Calculated properties

We ran r²SCAN+rVV10 on r²SCAN geometries on the recoil ejection of H from the surface of Si(100)(2×1) with H–Si–Si–H dimers after taking up 1.7 × 10¹⁴ HCl/cm² (H recoil perpendicular to and away from the surface, site 0.56 Å below the outermost atom, 1 H–Si surface bond, cell area 1.18 nm², 0 K) (remark: the same calculation in r2SCAN missed its lab check on differences between elements' cohesive energies) and found that its unrelaxed removal energy of neutral H (all atoms fixed) is 3.52 eV.